Computed values

With ωB97M-V//r²SCAN+rVV10 with a CCSD(T) cluster correction, we obtain for the etch step (*O)3Si(OH) + HF(g) + H2O(g) → (*O)2SiF(OH) + *OH + H2O(g) (HF breaking the Si-O back bond, with H2O as the proton's relay) on a-SiO2, surface OH number density = 4.1 per nm² (reactant-state bonds at one Si centre: r(Si–O) = 1.59/1.61/1.64/1.65 Å, cell area = 1.45 nm²) (remark: not checked against measurements; a better way to the gas may need less; one patch of a glass that a learned potential made; one site of one small amorphous model; the surface is metastable, as it has a lower form) a desorption energy of the gaseous reaction product of 0.72 eV.